{"compound": "wurtzite CdTe(101̄0) surface", "system": "16.2 Å thick layer", "method": "PBEsol", "ionization potential [eV]": 5.34, "experiment": "CdTe (F-43m): ionisation energy = 5.9 eV (photoemission threshold)"}